DFT results

We ran HSE06 on a C vacancy with added H near the interface of nitrided SiO2 on the polar faces of 4H-SiC (3.8 Å into the 4H-SiC from interface 1, the Si face, (0001), of 4H-SiC against nitrided SiO2) (remark: one site in one model; shallow levels aren't counted; the passivant doesn't stay bonded at the defect; the defect moves or rebonds away from this site) and found that its stable charge state q at EF = EV (4H-SiC) is 3 e and its stable charge state at the CBM of 4H-SiC is -1 e.